Calculated properties

1. intermetallic Ta$_3$Cu$_2$ in No. 139, neutral vacant Ta site ($\mathrm{Va_{Ta}}$) (9-fold site), 25-atom simulation cell: DFT-PBEsol electronic density of states near the Fermi level (within about 0.4 eV) 0.661 states/eV per atom
2. InGa$_4$PN$_3$Sb in No. 8: WC (remark: doubtful: it includes the strain energy of another functional's geometry) energy relative to the composition-weighted average of InGa$_4$P$_4$Sb and InGa$_4$N$_4$Sb in their Imm2 forms 87.28 meV per atom
3. intermetallic IrCo in No. 164, (10$\bar{1}$0) surface plane, 4.6-Å-thick slab: HISS net magnetic moment μ 1.54 μ_B/atom
4. LiNbO3-type MgTiO$_3$, (11$\bar{2}$0) surface plane, 10.1-Å-thick slab: r²SCAN+D3(BJ) VBM depth below vacuum 7.31 eV
5. Sc$_6$O$_4$N in No. 5: DFT-PBEsol enthalpy of formation -2.67 eV atom⁻¹
6. K3YbV2O8 in P-3m1, neutral K vacancy (20-fold site), 28-atom cell: DFT-PBEsol (remark: doubtful; 4f levels left out; 4f moments left out) calculated largest energy gap near the Fermi level 3.460 eV
7. Ti4Mn16AlGa3 in P-43m: DFT-PBEsol enthalpy of formation -0.23 eV atom⁻¹
8. Ti$_5$Si$_3$ (titanium silicide) in No. 193, Li substitutional on Ti ($\mathrm{Li_{Ti}}$) (15-fold site), 1 of 20 replaced: mBEEF electronic density of states near the Fermi level (within about 0.4 eV) 0.630 states/eV per atom
9. CdZn4S2Se3 in R3m, (11-20) surface, 4.0 Å film: DFT-PBEsol VBM depth below vacuum 5.89 eV
10. Si5C in P-4m2, neutral Si vacancy (site 2 of 6), 48-atom cell: GFN1-xTB (tight binding) electronic density of states near the Fermi level (within about 0.4 eV) 0.187 states/eV per atom
11. SrY4Se5 in C2/m: BEEF-vdW (remark: doubtful: it includes the strain energy of another functional's geometry) enthalpy of formation -1.79 eV atom⁻¹
12. RhPCl$_2$ in No. 156, 2D slab, 3 monolayers: HSE06+D3 (remark: doubtful) electron affinity (EA) 6.13 eV